Compound & Symmetry & System & Theory & Remark & Distance from the Mg atom to its nearest neighbour, N (charge -2) [Å] & Distance from the Mg atom to its nearest neighbour, N (charge -3) [Å] & Distance from the Mg atom to its nearest neighbour, N (charge -4) [Å] \\
\hline
α-Si3N4 & P31c & interstitial Mg & DFT-HSE06 & the guest may have taken a host atom's site; this charge state isn't settled & 1.94 & 1.94 & 1.97 \\